DFT results

## hexagonal Ta$_{5}$Si$_{3}$N(11$\bar{2}$2) surface (P6$_{3}$/mcm, No. 193)
r2SCAN results
work function φ: 4.26 eV

## ScTi2O5 (C2/c), (11-2) surface
r2SCAN results
work function φ: 3.85 eV

## monoclinic HgIn$_{4}$Te$_{3}$(121) surface (P2/c, No. 13)
r²SCAN+rVV10 results
work function φ: 4.31 eV

## Pt2Se3 (R-3m), (0001) surface
vdW-DF-cx results
work function φ: 5.11 eV

## orthorhombic RhPt$_{2}$(110) surface (Immm, No. 71)
r2SCAN results
work function φ: 5.47 eV

## rhombohedral TaNb$_{2}$Be$_{9}$(11$\bar{2}$6) surface (R$\bar{3}$m, No. 166)
r2SCAN results
work function φ: 4.35 eV

## orthorhombic Hf$_{4}$GaC$_{2}$(130) surface (Cmcm, No. 63)
r2SCAN results
work function φ: 3.91 eV

## orthorhombic Co$_{2}$Ir(010) surface (Cmcm, No. 63)
r²SCAN+rVV10 results
work function φ: 4.96 eV